An O atom (bonded to 2 In and 1 Ga; 3.44 Å from the defect) at an O vacancy (charge +2; the missing O was bonded to 2 Ga and 1 Zn; nearest metals Ga at 1.6 Å, Zn at 1.9 Å, Zn at 2.5 Å, Ga at 2.8 Å and Zn at 3.1 Å) in amorphous InGaZnO4 was studied in r²SCAN (remark: not checked against measurements; a learned potential made the glass; includes a lasting rearrangement of the glass; without the cell's charged background, about 0.2 eV higher per unit of positive charge; with the core hole its sign may differ), where its initial-state chemical shift of the O 1s binding energy from its mean in the defect-free film equals -0.11 eV and its O 1s binding energy shift in the initial-state approximation, relative to the same atom without the defect equals 0.24 eV.